Calculated properties

Formula	System	Functional	Remark	Initial-state O 1s binding-energy shift (relative to its element's mean in the defect-free film) [eV]	Initial-state O 1s binding-energy shift (relative to the same atom without the defect) [eV]
a-InGaZnO4 obtained at a quenching rate of 270 K ps⁻¹	O atom (bonded to 1 In, 1 Ga and 2 Zn; 3.15 Å from the defect) at interstitial H (charge -1; as H on metal; nearest metals Ga at 1.6 Å, Ga at 2.0 Å, In at 2.6 Å, Zn at 3.5 Å and Zn at 3.5 Å)	DFT-r2SCAN	not checked against measurements; a learned potential made the glass; usually not the lowest form at this charge; without the cell's charged background, about 0.2 eV higher per unit of positive charge; with the core hole its sign may differ	0.22	-0.37